Computed values

## BaCoN (space group P4/mmm), neutral N vacancy
r²SCAN with the RPA's correction results
formation energy of a neutral N vacancy including the random phase approximation correction: 3.29 eV